{"formula": "Pt3Cu4Au2", "sg": "C2/m, monoclinic", "xc": "r²SCAN", "mean Bader charge (Pt) [e]": -0.36, "mean Bader charge (Cu) [e]": 0.39, "mean Bader charge (Au) [e]": -0.24}
{"formula": "PmDyO2Se", "sg": "P2_1/m, monoclinic", "xc": "r2SCAN shifted to the HSE06 gap", "refractive index at 589 nm (perpendicular to the bc plane)": 2.24, "refractive index at 589 nm (along b)": 2.29, "refractive index at 589 nm (along c)": 2.39}
{"formula": "Dy2AuAl6Si4", "sg": "R-3m, rhombohedral", "xc": "r²SCAN", "absorption of a small sphere in water (400 to 700 nm) [μm²/μm³]": 12, "absorption of a small sphere in water (700 to 1350 nm) [μm²/μm³]": 6.2}
{"formula": "CrTi6O12", "sg": "P-1, triclinic", "xc": "r2SCAN+U", "nearest neighbours (Ti–O) [Å]": 1.89, "nearest neighbours (Cr–O) [Å]": 1.95}